DFT results

HSE06 run on Y6CoCu5 in #12, Ni_{Cu} defect (site 2 of 3), 1 out of 10 finished: energy of substitution = -0.2 eV